[r2SCAN] a-InGaZnO (In:Ga:Zn = 3:1:2), O atom (bonded to 1 In, 1 Ga and 2 Zn; 3.24 Å from the defect) at interstitial H (charge -1; as H on metal; nearest metals In at 1.8 Å, Zn at 1.8 Å, In at 2.8 Å, Zn at 2.8 Å and Zn at 3.0 Å) (remark: not checked against measurements; a learned potential made the glass; usually not the lowest form at this charge; includes a lasting rearrangement of the glass; without the cell's charged background, about 0.2 eV higher per unit of positive charge; with the core hole its sign may differ): initial-state O 1s core-level binding energy shift relative to the O average in the defect-free film = 0.62 eV, O 1s binding energy shift in the initial-state approximation, relative to the same atom without the defect = 0.30 eV
[HSE06] ZrO2 in P42/nmc, interstitial K (remark: a lower state may be missing; the carriers may be the host's own; a further charge may be stable; this method missed its lab check): most positive stable charge state = 1 e, lowest stable charge state = 0.00 e
[HSE06] ZnInGaO4 in R3m, Ca on Ga's site: nearest-neighbor Ca-O distance (charge state 0) = 2.12 angstrom, off-centre displacement of the Ca atom at charge 0 = 0.04 angstrom, nearest-neighbor Ca-O distance (charge state -1) = 2.14 angstrom, off-centre displacement of the Ca atom at charge -1 = 0.05 angstrom
[r²SCAN+rVV10] hydroxylated α-Al2O3(0001) with 15.3 bridging OH/nm², reaction O-H* + Ru(EtCp)2 → O-Ru(EtCp)* + EtCpH (first ligand exchange), surface cell area 1.37 nm²: r(Ru-O), bond formed, in the product geometry = 2.04 angstrom
[transition-state theory on optB88-vdW//r²SCAN+rVV10] bare Co(0001), reaction Ru(EtCp)2 → Ru(EtCp)* + EtCp* (Ru(EtCp)2 = bis(ethylcyclopentadienyl)ruthenium) at a full inhibitor layer of butanethiol (bound by BuSH → C4H9S* + ½ H2; 6.1 per nm²), less one molecule per cell,, 1.47 nm² cell, gas at 10 Pa (remark: not checked against measurements; a structure isn't fully relaxed; a surface atom is drawn up, over an unknown barrier; an inhibitor lifts off the surface, over an unknown barrier; from a constrained structure, not a true saddle; includes a rearrangement of the surface; the final products' energy is unknown; the inhibitors move aside, over an unknown barrier; with estimated vibrations): log10(r_net / s⁻¹) per site at 150 °C, competing reactions neglected = -50.8, log10(r_net / s⁻¹) per site at 250 °C, competing reactions neglected = -41.3, log10(r_net / s⁻¹) per site at 350 °C, competing reactions neglected = -34.9
[r2SCAN] zinc-blende AlAs, pair made of an O dopant on an As site and a Si dopant on an Al site, charge +1, C3v symmetry, local vibrational mode: the 2nd highest of 5, mostly of atoms other than the defect's O and Si (remark: may lie within the host's longitudinal optical band): harmonic wavenumber ν̃ = 409 cm^-1, harmonic vibrational frequency (64-site supercell, single k-point) = 409 cm^-1
[r²SCAN molecular dynamics] monoclinic HfO2(-111) after fluorination to a coverage of 18.3 F/nm², one impact of a neutral 5 eV F atom, normal impact, in-plane distance from the aim point 1.14 Å for F (height 1.0 Å) and 1.30 Å for Hf (depth 0.5 Å), sample at 0 K, depths referenced to the topmost host atom, negative outward (remark: one trajectory, not a mean): projectile depth in the 1.3 fs snapshot = -3.54 angstrom, projectile depth in the 10.1 fs snapshot = -2.91 angstrom, projectile depth in the 18.9 fs snapshot = -2.28 angstrom, projectile depth in the 25.9 fs snapshot = -1.84 angstrom, projectile depth in the 29.1 fs snapshot = -1.68 angstrom, projectile depth in the 40.8 fs snapshot = -1.15 angstrom
[scalar-relativistic r²SCAN] an isolated pair of neutral Ge and Hg atoms, lowest electronic state found, classical scattering by the repulsive part of the potential, Hg striking Ge at rest, by laboratory energy (remark: not checked against measurements): −(1/N)(dE/dx)_n at E = 376 eV = 710 eV Å², −(1/N)(dE/dx)_n at E = 1129 eV = 1390 eV Å², −(1/N)(dE/dx)_n at E = 3762 eV = 2620 eV Å², −(1/N)(dE/dx)_n at E = 11286 eV = 4350 eV Å²
[r²SCAN-D4//ωB97X-D3(BJ)] the gas-phase ion-pair formation e⁻ + NiHBr → NiH⁺ + Br⁻ + e⁻ (remark: not checked against measurements): Eth (thermochemical, 0 K) = 8.39 eV
[r²SCAN ΔSCF on r²SCAN+rVV10 geometries] beta-Ga2O3 (010) (clean surface), surface Ga atom (bonded to 3 O, and to Cl of the adsorbate; 0.1 Å above the adsorbate-free surface's top heavy atom) beside the adsorbed product of the step MoO2Cl2 → MoO2Cl* + Cl*, surface coverage 0.73 nm⁻² (remark: its lab check passed, but had no case like this; the surface is metastable, as it has a lower form; the product may have lower forms): binding energy offset of the gallium 2p3/2 photoemission peak from the substrate's own peak = 0.11 eV, Ga 2p3/2 BE shift from the substrate line (initial-state part only) = 0.19 eV, final-state contribution to the Ga 2p3/2 core-level shift relative to the substrate peak = -0.08 eV
[unimolecular rate theory on r²SCAN-D4//PBE0-D3(BJ)] gaseous CF2CO, 10 Pa in N2 diluent (100 Pa) (remark: the same calculation in ωB97M-V missed its lab check on main-group rates; faster routes may be missing): log10(k_max / s⁻¹) for total one-step unimolecular decomposition at 100 °C, with k_max an upper bound = 3.1, log10(k_max / s⁻¹) for total one-step unimolecular decomposition at 200 °C, with k_max an upper bound = 4.4, log10(k_max / s⁻¹) for total one-step unimolecular decomposition at 300 °C, with k_max an upper bound = 5.1, log10(k_max / s⁻¹) for total one-step unimolecular decomposition at 400 °C, with k_max an upper bound = 5.6
[PBEsol ΔSCF on r²SCAN+rVV10 geometries] bare TiN (100) substrate, C atom (in C5H5; bonded to H and 2 C, and to Ti of the surface; one of 2 alike) of the adsorbed product of the step RuCp2 → Ru(C5H5)* + C5H5*, surface coverage 0.86 nm⁻² (remark: its lab check passed, but had no case like this; the product may have lower forms): C 1s binding energy (referenced to the Fermi level, calibrated to one measured line) = 284.41 eV